Computed values

Within HSEsol, W$_3$Ta$_4$ (0 1 0) (space group Cm) (t$_{film}$ = 8.0 Å) is found to have an E$_{vac}$ − E$_F$ of 4.04 eV.
An atomically thin sheet of Ti$_2$CF$_2$ MXene (1 monolayer) was studied in LDA, where its E$_{vac}$ − E$_F$ equals 4.99 eV.
Within PBEsol, Pd$_5$Te (1 1 0) (space group C2/m) (t$_{film}$ = 9.2 Å) is found to have an E$_{vac}$ − E$_F$ of 4.95 eV.
Within r2SCAN, Pd$_5$Pt$_2$Fe$_2$ (0 0 1) (space group C2/m) (t$_{film}$ = 7.8 Å) is found to have an E$_{vac}$ − E$_F$ of 4.46 eV.